First-principles data

| Crystal | System | Functional | Remark | O 1s XPS binding energy referred to the vacuum level of the surface before adsorption and calibrated to a single measured peak [eV] | O 1s binding energy shift relative to the substrate peak [eV] |
|---|---|---|---|---|---|
| hydroxylated monoclinic HfO2(-111), with 2.3 terminal OH and 2.3 bridging OH per nm² | surface O atom (bonded to H and Hf, and to Ta of the adsorbate; 0.1 Å above the adsorbate-free surface's top heavy atom) beside intact adsorbed Ta(NMe2)5, coverage 0.76 per nm² | HSE06 ΔSCF on r2SCAN+rVV10 geometries | its lab check passed, but had no case like this; at best metastable, as a reacted form is lower | 535.91 | 0.71 |